r2SCAN gives olivine-type Ca$_2$SiS$_4$ a wavenumber of the most intense Raman band of 398 cm⁻¹, a percent area of the most intense Raman band of 39, a differential Raman cross section per unit volume of the strongest line of 200 ×10⁻⁹ per cm per sr, a summed Raman efficiency ΣS_i (all peaks) of 510 ×10⁻⁹ per cm per sr and an average high-frequency dielectric constant ε$_∞$ of 4.08.

r2SCAN gives YSiBO5 in P31 an rms vibrational amplitude of yttrium in the c direction at 298 K of 0.078 Å, a root mean square atomic displacement (Y, ⊥ c, 298 K) of 0.064 Å, an rms vibrational amplitude of silicon in the c direction at 298 K of 0.056 Å, a root mean square atomic displacement (Si, ⊥ c, 298 K) of 0.059 Å, an rms vibrational amplitude of boron in the c direction at 298 K of 0.063 Å and a root mean square atomic displacement (B, ⊥ c, 298 K) of 0.066 Å.

HSE06 + SOC gives La4N2Te2S in C2/m an intrinsic thermopower at 600 K of 54 μV K⁻¹ and an intrinsic thermopower at 900 K of 13 μV K⁻¹.

r2SCAN predicts that shandite-type Tl$_2$Pd$_3$S$_2$ has an rms vibrational amplitude of palladium in the c direction at 298 K of 0.117 Å, a root mean square atomic displacement (Pd, ⊥ c, 298 K) of 0.109 Å, an rms vibrational amplitude of thallium in the c direction at 298 K of 0.125 Å, a root mean square atomic displacement (Tl, ⊥ c, 298 K) of 0.124 Å, an rms vibrational amplitude of sulfur in the c direction at 298 K of 0.093 Å and a root mean square atomic displacement (S, ⊥ c, 298 K) of 0.117 Å.

r2SCAN gives orthorhombic Ca$_2$Ge a Fröhlich polaron constant α of conduction electrons of 0.538, an electron-polaron binding energy E$_b$ of 12 meV, a polaron mass for electrons of 0.32 m_0, a dimensionless Fröhlich hole–phonon coupling constant of 0.705, a polaron binding energy for holes of 16 meV and a hole-polaron mass m$_{pol}$ of 0.45 m_0.

r2SCAN gives AlTeO$_3$F in P2$_1$/c (remark: without LO-TO splitting) a maximum zone-center phonon frequency (no LO-TO splitting) of 823 cm⁻¹.

r2SCAN gives ScBa$_2$HO$_3$ in I4mm a mean on-site interatomic force constant (IFC) for Ba of 104 N/m, a mean on-site interatomic force constant (IFC) for Sc of 275 N/m, a mean on-site interatomic force constant (IFC) for O of 131 N/m and a mean on-site interatomic force constant (IFC) for H of 33 N/m.

r2SCAN predicts that Cu$_2$Ba$_2$TeSF$_2$ in P4mm has a NLO coefficient d$_{powder}$ of 4.18 pm/V, a maximum second-order NLO coefficient d for co-polarized fundamental and SH waves of 4.96 pm/V and a Miller's delta of 0.043 pm/V.